Simulation summary

DFT-r2SCAN gives Hf$_{2}$TiNbN$_{4}$ (space group R-3m, No. 166) a net magnetization of 0.00 μB per atom.

DFT-HSE06 gives Li2AuAlAs2 (space group Pna21) a net magnetization of 0.00 μB per atom.

r²SCAN+rVV10 predicts that ZnIn$_{6}$As$_{4}$Se$_{4}$ (space group F-43m, No. 216) has a net magnetization of 0.00 μB per atom.

DFT-r2SCAN gives B11 TiCu a net magnetization of 0.00 μB per atom.

DFT-r2SCAN predicts that Mg$_{2}$InN (space group P6$_{3}$/mmc, No. 194) has a net magnetization of 0.00 μB per atom.

Measurements on Co2MnGe (Fm-3m) find a saturation moment per atom of 1.28 μB (L21, spontaneous magnetisation at 4.2 or 5 K). DFT-r2SCAN gives Heusler Co$_{2}$MnGe a net magnetization of 1.25 μB per atom.

r²SCAN+rVV10 predicts that Cs$_{2}$TlInSb$_{2}$ (space group P-1, No. 2) has a net magnetization of 0.00 μB per atom.

DFT-r2SCAN predicts that PtAu$_{2}$Al$_{6}$ (space group P-3m1, No. 164) has a net magnetization of 0.00 μB per atom.

r²SCAN+rVV10 predicts that CaMgP$_{8}$ (space group C222$_{1}$, No. 20) has a net magnetization of 0.00 μB per atom.

r²SCAN+rVV10 predicts that Na$_{2}$TaN$_{2}$ (space group R-3m, No. 166) has a net magnetization of 0.00 μB per atom.

DFT-r2SCAN predicts that Ag$_{2}$HPO$_{4}$ (silver hydrogen phosphate) (space group Pmn2$_{1}$, No. 31) has a net magnetization of 0.00 μB per atom.

DFT-r2SCAN predicts that MgSi$_{2}$O$_{5}$ (space group Cmme, No. 67) has a net magnetization of 0.00 μB per atom.

r²SCAN+rVV10 predicts that BiSiSe$_{2}$ (space group R-3m, No. 166) has a net magnetization of 0.00 μB per atom.

DFT-r2SCAN predicts that Pd$_{4}$Zn$_{2}$As (space group P4/mmm, No. 123) has a net magnetization of 0.00 μB per atom.

r²SCAN+U predicts that V2Mo3O14 (space group P2/c) has a net magnetization of 0.00 μB per atom.

r²SCAN+U gives Na$_{14}$Cu$_{7}$Ti$_{5}$Sn$_{2}$O$_{28}$ (space group P2/m, No. 10) (remark: the magnetic order is undecided) a net magnetization of 0.12 μB per atom.

DFT-r2SCAN predicts that Ti$_{2}$SeS (space group P-6m2, No. 187) has a net magnetization of 0.00 μB per atom.

r²SCAN+rVV10 predicts that RbRhTe2 (space group R-3m) has a net magnetization of 0.00 μB per atom.

DFT-HSE06 predicts that GdAu$_{3}$O$_{6}$ (space group P-3m1, No. 164) (remark: the magnetic order is undecided) has a net magnetization of 0.70 μB per atom.

r²SCAN+U gives K$_{5}$Cu$_{3}$O$_{4}$ (space group Cmc2$_{1}$, No. 36) a net magnetization of 0.00 μB per atom.

DFT-r2SCAN predicts that K$_{2}$TlW$_{2}$Mo$_{2}$O$_{12}$ (space group P-4m2, No. 115) has a net magnetization of 0.00 μB per atom.

DFT-r2SCAN gives h-ditungsten trinitride a net magnetization of 0.00 μB per atom.

r²SCAN+U predicts that TiNbO4 (space group C2/c) (remark: the magnetic order is undecided) has a net magnetization of 0.17 μB per atom.

r²SCAN+rVV10 predicts that AlSi$_{8}$As (space group R3m, No. 160) has a net magnetization of 0.00 μB per atom.